Simulation summary

crystal; system; theory; mean Bader charge of the O bonded to it (before the kick) [e]
monoclinic HfO₂(1̄11), initially bare, with O replaced by 2 Br at 0.8 per nm²; recoil ejection of HfBr2 from the surface, HfBr₂ incl. shared ligands, outward surface-normal kick, 5 Hf-O, 3 Br-Hf surface bonds, Hf 1.98 Å below the top atom, 1.31 nm² cell, 0 K; r2SCAN meta-GGA; -1.30